First-principles data

HISS predicts that the Au1 Nb8(110) surface (I4/mmm, #139) (13.7-Å-thick slab) (remark: doubtful: it includes the strain energy of another functional's geometry) has a surface energy of 2.86 J/m2. SevenNet-0 (machine-learned potential) predicts that Al1 Ir2 Zn1 (P4/mmm, #123) has a volume of 14.1 Å³/atom.